Simulation summary

ordered LiTa₀.₅Nb₀.₅O₃ (R3̄) / DFT-PBE / hole conductivity effective mass (directional harmonic mean): 1.758 m_0